Simulation summary

r2SCAN gives HfVW2O10 (Cm, monoclinic) a ⟨dNN⟩ for V of 1.757 Å and a ⟨dNN⟩ for Hf of 2.001 Å.